Computed values

formula & system & method & remark & log10 of the forward rate constant in s⁻¹ at 200 °C, per site at unit coverages & log10 of the forward rate constant in s⁻¹ at 300 °C, per site at unit coverages & log10 of the forward rate constant in s⁻¹ at 400 °C, per site at unit coverages & log10 of the reverse rate coefficient in s⁻¹ per surface site at 300 °C, for unit coverages of the reacting species \\
\hline
reaction Ru(EtCp)2* + H* → Ru(EtCp)* + EtCpH* on Ru(0001) & EtCpH: 1-ethylcyclopentadiene & harmonic transition-state theory on optB88-vdW//rev-vdW-DF2 & the same calculation in rev-vdW-DF2 missed its lab check on barriers; the path may rise further; only an estimate, as no saddle converged & -2.7 & 0.0 & 1.9 & -13.3 \\